formula & symmetry & system & functional & remark & energy of formation [eV per atom] \\
\hline
Fe2MnNi9 & Cmmm & - & DFT-r2SCAN & - & -0.16 \\
Al8CoCu5Ni2 & Amm2 & - & MACE-MPA-0 (machine-learned potential) & - & -0.37 \\
C7HfSi6 & Imm2 & - & DFT-PBEsol & - & -0.18 \\
BeCdSn4Te8Zn2 & P-1 & - & DFT-PBEsol & - & -0.18 \\
Ag3Cu & P6_3/mmc & - & optB88-vdW & - & 0.08 \\
CaIn2Pd4Sn & R-3m & - & r2SCAN+D3(BJ)-ATM & - & -0.63 \\
LaWO4 & C2/c & - & DFT-r2SCAN & - & -2.91 \\
BaCd2Rb2S3Se & Cm & - & DFT-PBEsol & - & -1.15 \\
Sn6SiGe3 & R3m & - & DFT-r2SCAN & - & 0.07 \\
RaAg2SnSe4 & I222 & - & BEEF-vdW & doubtful: it includes the strain energy of another functional's geometry & -0.74 \\
Mo3AsP2 & R32 & - & RPA@r2SCAN & - & -0.52 \\
SbSrY & I4/mmm & - & optPBE-vdW & doubtful: it includes the strain energy of another functional's geometry & -0.87 \\
Ga2In2SSe2Te & Pm & - & HSE06+D3(BJ) & doubtful: it includes the strain energy of another functional's geometry & -0.56 \\
In3Sc2 & P4/m & - & r2SCAN+D3(BJ) & - & -0.52 \\
Al8Ir2Ti & Immm & - & DFT-r2SCAN & - & -0.66 \\
AsLaNZn & R3m & - & DFT-PBEsol & - & -0.74 \\
Ag2CdSnS2Se2 & P1 & - & PET-OMAD-S (machine-learned potential) & - & -0.29 \\
NaPSe3 & P-1 & - & SG4 & doubtful: it includes the strain energy of another functional's geometry & -0.38 \\
CS3Sc4 & Cmmm & - & DFT-PBEsol & - & -1.75 \\
O9Te4 & R-3 & - & DFT (LDA) & doubtful: it includes the strain energy of another functional's geometry & -1.34 \\
BeGe2MgP4 & I-4 & - & DFT-r2SCAN & - & -0.32 \\
As2CaY2 & P4/mbm & - & r2SCAN+SOC & doubtful: it includes the strain energy of another functional's geometry & -1.36 \\
TiSTe & R-3m & sheet, 1 layer & optB88-vdW & doubtful: it includes the strain energy of another functional's geometry & -1.07 \\
Fe2MnPt8 & C2/m & - & DFT (LDA) & doubtful: it includes the strain energy of another functional's geometry & -0.11 \\